{"formula": "dissociation of adsorbed CH3CH2OH into adsorbed CH2CH2OH and H on C6H6-precovered Mo(110) (1.7 C6H6 per nm²)", "case": "1.75 nm² surface supercell", "xc": "optB88-vdW//rev-vdW-DF2", "remark": "the same calculation in rev-vdW-DF2 missed its lab check on clean surfaces' barriers; the clean surface's cell may differ in width", "change in transition-state energy from the clean surface, with both energies relative to the gas [eV]": 0.20}
{"formula": "dissociation of adsorbed HCOOH into adsorbed HCO and adsorbed OH on Ru(0001) bearing 2.5 acetylacetonate ligands per nm²", "case": "1.59 nm² cell, acac: acetylacetonate", "xc": "rev-vdW-DF2", "remark": "this method missed its lab check on clean surfaces' barriers; the clean surface's cell may differ in width", "change in transition-state energy from the clean surface, with both energies relative to the gas [eV]": 0.03}
{"formula": "the reaction H2O2* → OOH* + H* on Rh(111) precovered with 2.5 Me-amd per nm²", "case": "1.57 nm² cell, Me-amd: N,N'-dimethylacetamidinate", "xc": "r2SCAN+rVV10//rev-vdW-DF2", "remark": "the same calculation in rev-vdW-DF2 missed its lab check on clean surfaces' barriers; the slab's lower magnetic state isn't used; a reactant or product has no intact minimum; the clean surface's value is doubtful; the clean surface's cell may differ in width", "change in transition-state energy from the clean surface, with both energies relative to the gas [eV]": -0.11}
{"formula": "SiH2Cl2* → SiHCl2* + H* step on Ni/Si-terminated NiSi(111) carrying 1.3 preadsorbed N,N'-diisopropylacetamidinate (iPr-amd) ligands per nm²", "case": "1.54 nm² cell, iPr-amd: N,N'-diisopropylacetamidinate", "xc": "optB88-vdW//rev-vdW-DF2", "remark": "the same calculation in rev-vdW-DF2 missed its lab check on clean surfaces' barriers; the saddle is mainly another motion than the bond's breaking; the clean surface's cell may differ in width", "change in transition-state energy from the clean surface, with both energies relative to the gas [eV]": -0.23}